Computed values

amorphous form of InGaZnO4, O atom (neighbours Ga at 1.89 Å (which has 5 O), In at 2.07 Å (6 O), In at 2.28 Å (6 O), In at 2.52 Å (6 O)), defect-free, melt-quenched sample 1 / HSE06 ΔSCF on r²SCAN geometries (remark: not checked against measurements; a learned potential made the glass) / XPS chemical shift ΔE_b of the O 1s level relative to its mean in the defect-free film -0.44 eV